{"compound": "Ga6PtNi3La", "space_group": "Amm2", "method": "AM05", "density of electronic states g(E) within roughly 0.4 eV on either side of the Fermi level [states/eV per atom]": 0.415}
{"compound": "Ga2CoO6", "space_group": "Pnnm", "method": "PBEsol", "density of electronic states g(E) within roughly 0.4 eV on either side of the Fermi level [states/eV per atom]": 0.508, "near-EF spin polarization [%]": -68.89, "largest local spin magnetic moment μ_spin [μB]": 1.159}
{"compound": "Hf3Sc2YN6", "space_group": "C2/m", "method": "PBEsol", "density of electronic states g(E) within roughly 0.4 eV on either side of the Fermi level [states/eV per atom]": 0.233}
{"compound": "Ir3CoLa2B4C2", "space_group": "C222", "method": "PBEsol", "density of electronic states g(E) within roughly 0.4 eV on either side of the Fermi level [states/eV per atom]": 0.552}
{"compound": "Pb3Si13", "space_group": "R3m", "system": "+3% uniaxial strain along [0001]", "method": "PBEsol", "density of electronic states g(E) within roughly 0.4 eV on either side of the Fermi level [states/eV per atom]": 0.213, "energy relative to the unstrained structure [meV atom⁻¹]": 6.632, "stress along the uniaxial loading direction (positive for tension) [GPa]": 2.832}
{"compound": "Sn4Cu4Pt3NiSc4", "space_group": "P-43m", "method": "r2SCAN", "density of electronic states g(E) within roughly 0.4 eV on either side of the Fermi level [states/eV per atom]": 0.335}
{"compound": "Co2YGe2", "space_group": "I4/mmm", "method": "LDA+U", "density of electronic states g(E) within roughly 0.4 eV on either side of the Fermi level [states/eV per atom]": 0.722}
{"compound": "4Hb-tantalum disulphide", "system": "+3% uniaxial strain along [1-100], other dimensions held", "method": "rev-vdW-DF2", "density of electronic states g(E) within roughly 0.4 eV on either side of the Fermi level [states/eV per atom]": 0.546, "energy relative to the unstrained structure [meV atom⁻¹]": 9.439, "stress along the uniaxial loading direction (positive for tension) [GPa]": 5.219}
{"compound": "Ni7FeB4", "space_group": "Cmm2", "system": "+4.5% shear strain between [001] and [010]", "method": "HSE06", "density of electronic states g(E) within roughly 0.4 eV on either side of the Fermi level [states/eV per atom]": 0.240, "near-EF spin polarization [%]": -11.56, "largest local spin magnetic moment μ_spin [μB]": 3.026}
{"compound": "Cu6Ca2P5", "space_group": "I4/mmm", "method": "r2SCAN", "density of electronic states g(E) within roughly 0.4 eV on either side of the Fermi level [states/eV per atom]": 0.191}
{"compound": "ScIrBa2O6", "space_group": "I4/mmm", "method": "PBEsol", "density of electronic states g(E) within roughly 0.4 eV on either side of the Fermi level [states/eV per atom]": 0.556, "largest local spin magnetic moment μ_spin [μB]": 0.000}
{"compound": "Ga2Sc3In2P7", "space_group": "I4mm", "method": "PBEsol", "density of electronic states g(E) within roughly 0.4 eV on either side of the Fermi level [states/eV per atom]": 0.345}
{"compound": "Ru4Co8Nb3Hf", "space_group": "Pm-3m", "method": "HSE06", "density of electronic states g(E) within roughly 0.4 eV on either side of the Fermi level [states/eV per atom]": 0.603, "near-EF spin polarization [%]": 24.01, "largest local spin magnetic moment μ_spin [μB]": 1.923}
{"compound": "Sn8PtNi7", "space_group": "P-3m1", "method": "r2SCAN+SOC", "density of electronic states g(E) within roughly 0.4 eV on either side of the Fermi level [states/eV per atom]": 0.441}
{"compound": "In4Ga3P5Bi2", "space_group": "R3m", "method": "PBEsol", "density of electronic states g(E) within roughly 0.4 eV on either side of the Fermi level [states/eV per atom]": 0.380}
{"compound": "Au2V", "space_group": "Cmcm", "method": "MS-PBEl", "remark": "doubtful: the cells may differ in a second way, such as a distortion that only some of them made, so their differences needn't come from the stated change", "density of electronic states g(E) within roughly 0.4 eV on either side of the Fermi level [states/eV per atom]": 0.522}
{"compound": "ordered Hf0.25Ti0.75Se2", "space_group": "C2/m", "method": "TPSS", "remark": "doubtful: the average over energy may be far from the value at the Fermi level itself, and can even change the other way", "density of electronic states g(E) within roughly 0.4 eV on either side of the Fermi level [states/eV per atom]": 0.262}
{"compound": "In3Ag13", "space_group": "Amm2", "system": "+2% uniaxial strain along [100], other dimensions held", "method": "r2SCAN", "density of electronic states g(E) within roughly 0.4 eV on either side of the Fermi level [states/eV per atom]": 0.285, "energy relative to the unstrained structure [meV atom⁻¹]": 2.745, "stress along the uniaxial loading direction (positive for tension) [GPa]": 2.078}
{"compound": "SnPt3Te8", "space_group": "P-3m1", "system": "+2% biaxial strain in the (0001) plane", "method": "r2SCAN+D3(BJ)", "density of electronic states g(E) within roughly 0.4 eV on either side of the Fermi level [states/eV per atom]": 0.358, "energy relative to the unstrained structure [meV atom⁻¹]": 9.208, "average in-plane stress (tensile positive) [GPa]": 2.756}
{"compound": "W4TaNbCN5", "space_group": "Pm", "method": "r2SCAN-L", "density of electronic states g(E) within roughly 0.4 eV on either side of the Fermi level [states/eV per atom]": 0.376}
{"compound": "Sn3TaS8", "space_group": "P-3m1", "system": "-1.5% biaxial strain in the (0001) plane", "method": "rev-vdW-DF2", "density of electronic states g(E) within roughly 0.4 eV on either side of the Fermi level [states/eV per atom]": 0.181, "energy relative to the unstrained structure [meV atom⁻¹]": 5.168, "average in-plane stress (tensile positive) [GPa]": -2.514}
{"compound": "TaNb2Mo2W6", "space_group": "Cm", "system": "-2% biaxial strain in the (100) plane", "method": "r2SCAN", "density of electronic states g(E) within roughly 0.4 eV on either side of the Fermi level [states/eV per atom]": 0.420, "energy relative to the unstrained structure [meV atom⁻¹]": 20.19, "average in-plane stress (tensile positive) [GPa]": -10.12}
{"compound": "In2PdNi", "space_group": "Pmm2", "system": "+1% biaxial strain in the (001) plane, other dimensions held", "method": "HSE06", "density of electronic states g(E) within roughly 0.4 eV on either side of the Fermi level [states/eV per atom]": 0.294, "energy relative to the unstrained structure [meV atom⁻¹]": 2.819, "average in-plane stress (tensile positive) [GPa]": 2.681}
{"compound": "Zn5Sc6Si", "space_group": "Cmmm", "method": "N12", "remark": "doubtful: the average over energy may be far from the value at the Fermi level itself, and can even change the other way", "density of electronic states g(E) within roughly 0.4 eV on either side of the Fermi level [states/eV per atom]": 0.731}